Calculations on Mg₂O₃Zn (I4/mmm) (under uniaxial strain of -2.4% in the [110] direction) with GW (G₀W₀@r²SCAN) yield a theoretical minimum direct energy gap of 5.823 eV. Calculations on Ag₄AuZr (P6/mmm) with r2SCAN yield a formation enthalpy of 0.0 eV atom⁻¹. With LDA, we obtain for AlMoNi₂ (P4/mmm) an average volume per atom of 12 Å³/atom. Calculations on AlB₂N₃ (Cm) (under 2.5 GPa pressure) with HSE06 yield a theoretical minimum direct energy gap of 4.623 eV. Calculations on CuNi₂Pt₂Ru₃ (Fmmm) ((001) biaxial strain, ε = +2%) with r2SCAN yield an average volume per atom of 13 Å³/atom. Calculations on AuO₂Sc₂ (I4/mmm) with HSE06 yield a theoretical band gap of 0.0 eV. With PET-OMat-S (machine-learned potential), we obtain for Au₂InSb (R3̄m) (under uniaxial strain of +2.4% in the [11̄00] direction) an average volume per atom of 24 Å³/atom. Calculations on VTaC (P21/m) with SevenNet-0 (machine-learned potential) yield an average volume per atom of 13 Å³/atom. With r2SCAN, we obtain for ordered Ta₀.₅Nb₀.₅Bi (Pmm2) ((010) biaxial strain, ε = +1%) an average volume per atom of 23 Å³/atom. With PBEsol, we obtain for Ag₃C₃N₃STe₂ (Cm) (remark: doubtful: it relaxed to a cell whose proportions differ from the given one's by over 8%) a speed of sound (longitudinal, polycrystalline) of 3.221 km s⁻¹, a transverse acoustic velocity v_T in polycrystalline form of 1.417 km s⁻¹ and a Debye temperature from elastic constants of 161.2 K. Calculations on H₂I₅In (P1) with r²SCAN+D3(BJ) (remark: without LO-TO splitting) yield a top zone-centre optical mode of 2040 cm^-1. Calculations on NbReS₃Se (P3m1) with rVV10 yield a total magnetic moment per atom of 0.1 μB per atom. Calculations on MnSnZn (P4/nmm) (using the MgMnSn cell parameters) with HSE06 yield a density of states N(E) averaged over approximately E_F ± 0.2 eV of 0.343 states/eV per atom, a spin polarization P close to the Fermi level of -6.99 % and a largest on-site spin moment of 4.450 Bohr magnetons. With revPBE0, we obtain for NaO₄Rb₂Tc (I4̄) a theoretical minimum direct energy gap of 2.987 eV. Calculations on AgBCuGaO₄ (I4̄) with MACE-MPA-0 (machine-learned potential) yield a formation enthalpy of -1.4 eV atom⁻¹. Calculations on TiCuAl3 (P3m1) with optB88-vdW yield an average volume per atom of 17 Å³/atom.